Task: estimate the r2SCAN meta-GGA result for a (1 3 0)-oriented surface of Mg3S2O12Se (#62).
Answer: ionization energy 7.8 eV

Task: estimate the r2SCAN meta-GGA result for a (0 1 0)-oriented surface of neodymium tantalate (NdTaO4) (#13) (remark: 4f levels left out).
Answer: ionization energy 7.4 eV

Task: estimate the r2SCAN meta-GGA result for the (110) surface of InGaN2 (Pmc21).
Answer: ionization energy 5.4 eV

Q: What does r2SCAN meta-GGA give for a (1 3 1)-oriented surface of Ca2SrO3 (#12)?
A: The ionization energy is 4.0 eV.

Q: What does r2SCAN meta-GGA give for the (001) surface of MgZnO2 (I41/amd)?
A: The ionization energy is 4.6 eV.

Task: estimate the r²SCAN+rVV10 result for a (0 0 1)-oriented surface of InLi2BS3 (#62).
Answer: ionization energy 4.6 eV

Q: What does r2SCAN meta-GGA give for a (0 0 1)-oriented surface of MgLaNaTeO6 (#4)?
A: The ionization energy is 6.0 eV.

Q: What does r²SCAN+U give for a (0 0 1)-oriented surface of FeMn2LiO6 (#12)?
A: The ionization energy is 5.8 eV.

Task: estimate the r2SCAN meta-GGA result for a (1 0 0)-oriented surface of HgCu2SiTe2S2 (#5).
Answer: ionization energy 4.8 eV

Task: estimate the r2SCAN meta-GGA result for the (112) surface of TiSiO4 (Cmcm).
Answer: ionization energy 7.4 eV

Task: estimate the r2SCAN meta-GGA result for the (001) surface of Ge2Si (P-42m).
Answer: ionization energy 5.1 eV

Task: estimate the r2SCAN meta-GGA result for the (01-12) surface of alpha-AlF3 (R-3c).
Answer: ionization energy 10.0 eV

Q: What does r2SCAN meta-GGA give for a (2 0 1)-oriented surface of CoLuGeO5 (#55) (no spin)?
A: The ionization energy is 5.4 eV.

Q: What does r2SCAN meta-GGA give for a (1 1 0)-oriented surface of ThCu2Cs2S4 (#58)?
A: The ionization energy is 3.7 eV.

Q: What does r²SCAN+U+rVV10 give for a (1 0 -1)-oriented surface of copper germanate (CuGeO3) (#10)?
A: The ionization energy is 7.2 eV.

Q: What does r2SCAN meta-GGA give for a (0 0 1)-oriented surface of lanthanum oxyiodide (LaOI) (#139)?
A: The ionization energy is 6.9 eV.

Q: What does r²SCAN+rVV10 give for a (1 1 0)-oriented surface of wurtzite-derived zinc silicon nitride?
A: The ionization energy is 5.1 eV.

Task: estimate the r²SCAN+rVV10 result for a (1 0 1)-oriented surface of In2BiO3F3 (#62).
Answer: ionization energy 5.9 eV

Task: estimate the r2SCAN meta-GGA result for a (0 0 1)-oriented surface of CaBaSiO4 (#19).
Answer: ionization energy 5.0 eV

Q: What does r²SCAN+rVV10 give for a (1 0 0)-oriented surface of Ag2BaSiS4 (#23)?
A: The ionization energy is 5.3 eV.

Q: What does r2SCAN meta-GGA give for a (0 0 1)-oriented surface of BaSi2-type barium digermanide?
A: The ionization energy is 3.2 eV.

Q: What does r2SCAN meta-GGA give for the (001) surface of AgCu2SbSe4 (I-42m)?
A: The ionization energy is 5.1 eV.

In the lab, Cu2O (Pn-3m) shows an ionisation energy of 5.4 eV.
Task: estimate the r²SCAN+U+rVV10 result for a (4 0 1)-oriented surface of cuprous oxide (Cu2O) (#12).
Answer: ionization energy 6.0 eV

Q: What does r²SCAN+rVV10 give for a (0 1 0)-oriented surface of PdSiSe (#29)?
A: The ionization energy is 5.7 eV.